| compound | system | functional | remark | minimum bond distance r_min(Si–O) [Å] | longest Si–O bond [Å] | bond length between surface Si and adsorbate F [Å] |
|---|---|---|---|---|---|---|
| OH-terminated α-cristobalite SiO₂(101) bearing 4.9 single Si–OH groups per square nanometer | surface Si atom (bonded to 3 O, and to F of the adsorbate; 1.8 Å below the adsorbate-free surface's top heavy atom) beside reacted ClF3 (split into ClF2HO (with OH from the slab, with no bond to the surface) and F (on Si)), coverage = 0.61/nm2 | r2SCAN+rVV10 | other products may be lower | 1.60 | 1.61 | 1.58 |